First-principles data

BaAgP₀.₂₃₃Sb₀.₇₆₇ (P6₃/mmc, #194), randomly mixed alloy
functional: r2SCAN+rVV10
formation energy: -0.90 eV per atom

BaMn3(PO4)3 (Imma)
functional: DFT-r2SCAN
formation energy: -2.53 eV per atom